α-cristobalite SiO2(101) slab bearing 4.9 single silanols (≡Si-OH) per square nanometer of surface, band of the Si-O stretch of OH bonded to Hf and Si (one mode per cell) at the reacting site after the step O-Hf(C5H5)(OH)2* + H2O → O-Hf(OH)3* + CpH (earlier: HfCp(NMe2)3 binds at O-H and loses NMe2 as HNMe2, then H2O replaces the grafted group's NMe2 with OH, releasing HNMe2 (twice)), 1.6 nm² cell
functional: PBEsol
remark: not checked against measurements; the product may have lower forms
IR intensity per cell with the field normal to the surface: 1.1 km/mol

clean Si(111)-2×2 with adatoms, band of the antisymmetric Ge-H stretch of GeH3 bonded to Si (2 modes per cell) at the reacting site after the step GeH4(g) → GeH3* + H* (at an adatom and the nearest rest atom (bare Si and bare Si)), 1.5 nm² cell
functional: PBEsol
remark: not checked against measurements; the product may have lower forms
IR intensity per cell with the field normal to the surface: 0.9 km/mol